DFT results

compound	case	theory	remark	result
gaseous Hf(NCO)4	name: tetrakis(isocyanato)hafnium	PBE0-D3(BJ)//ωB97X-D3(BJ)	not checked against measurements	vertical ionisation energy (VIE) 10.61 eV; AIE 10.53 eV; vertical EA 0.81 eV; adiabatic electron affinity 1.20 eV; vertical detachment energy (VDE) of the anion 2.63 eV
brookite TiO2	stress-free, space group Pbca	r²SCAN+rVV10	not checked against measurements; the brookite cell's phonons weren't tested	min(a, b, c) 5.124 Å; intermediate unit-cell length 5.441 Å; length of the longest unit-cell vector 9.166 Å; cell volume per formula unit 31.94 Å3; maximum atomic displacement from ideal positions 0.02 Å
wurtzite-type GaN with scandium substituted on 50% of the cation sites	stress-free, one quasi-random Ga24Sc24N48 cell, lowest unconstrained path found for polarization reversal in 48 formula units	HSE06 on r²SCAN+rVV10 geometries	not checked against measurements	transition-state energy for polarization switching, relative to the initial polar state 56.8 meV per formula unit
In-Ga-O in the amorphous phase (In:Ga at. ratio 1:5)	Ga atom (bonded to 5 O at 1.91 to 2.03 Å), defect-free, quenched sample 1	LAK on r²SCAN geometries	such values missed their lab check; a learned potential made the glass	⁷¹Ga quadrupolar coupling constant C_Q 10.0 MHz